Computed values

## Cu(100) [Fm-3m] on a CaCd2Sb2(0001) [P-3m1] substrate, lattice match 3
r²SCAN+rVV10 results
smallest cross-interface atomic separation: 2.51 angstrom
dipole-induced potential shift at the interface: 0.735 eV

## YP(100) [Fm-3m] on a KLaTe2(01-12) [R-3m] substrate
r²SCAN+rVV10 results
smallest cross-interface atomic separation: 3.12 angstrom
dipole-induced potential shift at the interface: -0.178 eV

## Pd(100) [Fm-3m] on a LaAlO3(110) [Pm-3m] substrate, lattice match 3
r²SCAN+rVV10 results
smallest cross-interface atomic separation: 2.02 angstrom
dipole-induced potential shift at the interface: 0.661 eV

## Nb(110) [Im-3m] on a GeSb2Te4(0001) [R-3m] substrate
r²SCAN+rVV10 results
smallest cross-interface atomic separation: 2.74 angstrom
dipole-induced potential shift at the interface: 0.156 eV